{"formula": "C14H12O4", "sg": "P-1", "xc": "r²SCAN+rVV10", "m_e* at 5° from a [m_e]": 1.5, "m_e* (8° from [001]) [m_e]": 8.7, "m_e* at 8° from the (010) plane normal [m_e]": 17}
{"formula": "monoclinic RaSr(O2)2", "sg": "C2/m", "xc": "DFT (r2SCAN)", "electron effective mass at 21° from [10−1] [m_e]": 0.40, "electron effective mass at 21° from the normal to the ab plane [m_e]": 0.72, "electron effective mass along the b axis [m_e]": 17}
{"formula": "Eu3As2S8", "sg": "R-3c", "xc": "r²SCAN+rVV10", "m_e* (∥ ab) [m_e]": 4.5, "m_e*[001] [m_e]": 0.97}
{"formula": "CsScO2", "sg": "I-42d", "xc": "DFT (r2SCAN)", "m_e* (∥ ab) [m_e]": 0.42, "m_e*[001] [m_e]": 0.40}
{"formula": "Hg4AsI5", "sg": "Cmce", "xc": "r²SCAN+rVV10", "m_e*[001] [m_e]": 0.19, "electron effective mass along the b axis [m_e]": 0.20, "electron mass parallel to the a-axis [m_e]": 0.24}
{"formula": "tetragonal InAlF4", "sg": "I4/mcm", "xc": "DFT (r2SCAN)", "m_e* (∥ ab) [m_e]": 0.39, "m_e*[001] [m_e]": 2.8}
{"formula": "monoclinic LaCuTe2", "sg": "P2_1/c", "xc": "r²SCAN+rVV10", "m_e* at 7° from a [m_e]": 0.22, "electron effective mass along the b axis [m_e]": 0.41, "electron effective mass at 7° from the normal to the ab plane [m_e]": 0.56}
{"formula": "orthorhombic SrZnOSe", "sg": "P2_12_12_1", "xc": "DFT (r2SCAN)", "electron effective mass along the b axis [m_e]": 0.25, "m_e*[001] [m_e]": 0.26, "electron mass parallel to the a-axis [m_e]": 0.28}
{"formula": "monoclinic Ca2Ti6O11N2", "sg": "Cm", "xc": "DFT (r2SCAN)", "electron effective mass along the b axis [m_e]": 0.98, "m_e* at 2° from a [m_e]": 10, "electron effective mass at 2° from the normal to the ab plane [m_e]": 16}
{"formula": "orthorhombic RaTa2O6", "sg": "Pbam", "xc": "DFT (r2SCAN)", "m_e*[001] [m_e]": 0.73, "electron effective mass along the b axis [m_e]": 1.9, "electron mass parallel to the a-axis [m_e]": 2.5}
{"formula": "orthorhombic Sr2YCo2GaO7", "sg": "Ima2", "xc": "r²SCAN+U", "m_e*[001] [m_e]": 0.56, "electron effective mass along the b axis [m_e]": 0.58, "electron mass parallel to the a-axis [m_e]": 1.6}
{"formula": "orthorhombic CuScSnS3", "sg": "Pnma", "xc": "DFT (r2SCAN)", "electron effective mass along the b axis [m_e]": 0.62, "electron mass parallel to the a-axis [m_e]": 1.8, "m_e*[001] [m_e]": 2.2}
{"formula": "trigonal Ba3MgRe2N6", "sg": "P-3m1", "xc": "DFT (r2SCAN)", "m_e* (∥ ab) [m_e]": 0.91, "m_e*[001] [m_e]": 0.88}
{"formula": "Ba2B6O9(OH)4", "sg": "P21", "xc": "DFT (r2SCAN)", "electron effective mass at 17° from [10−1] [m_e]": 0.60, "electron effective mass at 4° from [101] [m_e]": 0.63, "electron effective mass along the b axis [m_e]": 0.64}
{"formula": "In3Al2F9", "sg": "R-3c", "xc": "DFT (r2SCAN)", "m_e* (∥ ab) [m_e]": 0.89, "m_e*[001] [m_e]": 0.90}
{"formula": "Sr2Sb2O2Se3", "sg": "C2/m", "xc": "DFT (r2SCAN)", "electron effective mass along the b axis [m_e]": 0.16, "m_n* at 16° to the bc-plane normal [m_e]": 0.39, "m_e* (16° from [001]) [m_e]": 5.4}
{"formula": "orthorhombic Ba2CoO4", "sg": "Cmcm", "xc": "r²SCAN+U", "electron mass parallel to the a-axis [m_e]": 4.2, "electron effective mass along the b axis [m_e]": 8.8}
{"formula": "tetragonal Y2MgSe4", "sg": "I-42d", "xc": "DFT (r2SCAN)", "m_e* (∥ ab) [m_e]": 2.4, "m_e*[001] [m_e]": 0.39}
{"formula": "monoclinic Cd2PdF8", "sg": "C2/m", "xc": "DFT (r2SCAN)", "electron effective mass along the b axis [m_e]": 3.1, "electron mass parallel to the a-axis [m_e]": 5.7}
{"formula": "monoclinic HgIn4I2Cl2", "sg": "C2/m", "xc": "r²SCAN+rVV10", "m_e* (20° from [001]) [m_e]": 0.20, "electron effective mass along the b axis [m_e]": 0.59, "electron effective mass at 18° from [101] [m_e]": 2.4}
{"formula": "CeHS", "sg": "P63/mmc", "xc": "DFT (r2SCAN)", "m_e* (∥ ab) [m_e]": 0.55, "m_e*[001] [m_e]": 0.57}
{"formula": "K3AlSb2", "sg": "Ibam", "xc": "r²SCAN+rVV10", "m_e*[001] [m_e]": 0.43, "electron mass parallel to the a-axis [m_e]": 0.50, "electron effective mass along the b axis [m_e]": 0.60}
{"formula": "orthorhombic C24H8", "sg": "Cmc2_1", "xc": "r²SCAN+rVV10", "m_e*[001] [m_e]": 5.5, "electron mass parallel to the a-axis [m_e]": 7.5, "electron effective mass along the b axis [m_e]": 9.9}
{"formula": "trigonal strontium astatide (SrAt2)", "sg": "P-3m1", "xc": "r²SCAN+rVV10", "m_e* (∥ ab) [m_e]": 0.22, "m_e*[001] [m_e]": 0.24}
{"formula": "orthorhombic barium tetraborate (BaB4O7)", "sg": "Pmn2_1", "xc": "DFT (r2SCAN)", "m_e*[001] [m_e]": 1.1, "electron mass parallel to the a-axis [m_e]": 2.4, "electron effective mass along the b axis [m_e]": 4.2}
{"formula": "PdTeO3", "sg": "P21/m", "xc": "r²SCAN+rVV10", "electron effective mass at 3° from [101] [m_e]": 0.36, "m_e* at 24° from a [m_e]": 0.76, "electron effective mass along the b axis [m_e]": 2.2}
{"formula": "Na2Nb4O11", "sg": "Cc", "xc": "DFT (r2SCAN)", "m_e* along [10−1] [m_e]": 0.93, "electron effective mass along the b axis [m_e]": 2.4, "electron effective mass at 10° from [101] [m_e]": 3.8}
{"formula": "orthorhombic C3H5N3O8", "sg": "Cmc2_1", "xc": "r²SCAN+rVV10", "m_e*[001] [m_e]": 4.5, "electron mass parallel to the a-axis [m_e]": 34, "electron effective mass along the b axis [m_e]": 45}
{"formula": "trigonal Cs2LiIrBr6", "sg": "P-3m1", "xc": "r²SCAN+rVV10", "m_e* (∥ ab) [m_e]": 0.89, "m_e*[001] [m_e]": 14}
{"formula": "orthorhombic BaSrGeO4", "sg": "P2_12_12_1", "xc": "DFT (r2SCAN)", "electron effective mass along the b axis [m_e]": 0.41, "m_e*[001] [m_e]": 0.42, "electron mass parallel to the a-axis [m_e]": 0.43}
{"formula": "orthorhombic Cs2LiMnO4", "sg": "Cmc2_1", "xc": "r²SCAN+U", "electron mass parallel to the a-axis [m_e]": 1.5}
{"formula": "monoclinic Rb3Ca2RhO6", "sg": "C2/m", "xc": "DFT (r2SCAN)", "electron effective mass at 13° from [101] [m_e]": 3.6, "electron effective mass along the b axis [m_e]": 4.0, "electron effective mass at 6° from [10−1] [m_e]": 7.4}